Simulation summary

## Cs2RbTlCl4 in P2/m, #10
r2SCAN+rVV10 results
distance to the next valence band: 0.87 eV

## Ca2Ag3Zn in Fmmm, #69
r2SCAN meta-GGA results
absorption of a small sphere in water (400 to 700 nm): 25 μm²/μm³
absorption of a small sphere in water (700 to 1350 nm): 7.6 μm²/μm³